{"formula": "gaseous TeOCl⁺", "case": "singlet, cation of: chlorooxotellurium", "xc": "ωB97X-D3(BJ)", "Te-O distance [Å]": 1.742, "Te-Cl distance [Å]": 2.226, "Cl-Te-O angle [degrees]": 104}
{"formula": "gaseous Te(OH)", "xc": "PBE0-D3(BJ)", "Te-O distance (centre to ligand) [Å]": 1.952, "intrinsic atomic orbital charge on the central Te [e]": 0.37, "Bader charge on the central Te [e]": 0.52}
{"formula": "gaseous TeO2F⁻", "case": "singlet, anion of: fluorodioxotellurium", "xc": "ωB97X-D3(BJ)", "Te-O distance (center to ligand) [Å]": 1.798, "Te-F distance [Å]": 1.969, "F-Te-O angle [degrees]": 100, "O-Te-O angle [degrees]": 109}
{"formula": "gaseous Te(OMe)⁺", "case": "triplet, cation of: methoxotellurium", "xc": "ωB97X-D3(BJ)", "Te-O distance [Å]": 1.853}
{"formula": "gaseous Te(OH)⁺", "case": "triplet, cation of: hydroxotellurium", "xc": "ωB97X-D3(BJ)", "Te-O distance [Å]": 1.867}